Calculated properties

At the r2SCAN level, Au4SnSb3 (space group Pm-3m) shows a volume per atom of 23.1 A^3/atom.

At the r2SCAN level, Ca3LaIr2 (space group C2/m) shows a volume per atom of 26.4 A^3/atom.